Simulation summary

Crystal, Space group, Method, Remark, ω_max(Γ) [cm^-1]
TaW, Cmmm, PBE, without LO-TO splitting, 191